First-principles data

At the PET-OMAD-S (machine-learned potential) level, tetragonal In<sub>5</sub>Ga<sub>2</sub>Sb<sub>7</sub> (I-4m2, no. 119) shows a Hill-averaged shear modulus G<sub>H</sub> of 21.24 GPa, an isotropic Young's modulus in the Voigt–Reuss–Hill (VRH) scheme of 54.71 GPa, an elastic tensor component C<sub>11</sub> of 74.67 GPa, an elastic tensor component C<sub>12</sub> of 18.85 GPa, an elastic tensor component C<sub>13</sub> of 34.91 GPa and an elastic tensor component C<sub>33</sub> of 60.48 GPa.